Simulation summary

Task: estimate the ωB97X-D3(BJ) result for gaseous ZrCl3(Me-amd)⁺ (doublet, cation of: trichloro(N,N'-dimethylacetamidinato)zirconium).
Answer: θ_min(Cl–Zr–N) 87 deg, largest Cl–Zr–N bond angle 143 deg and ∠N–Zr–N 55 deg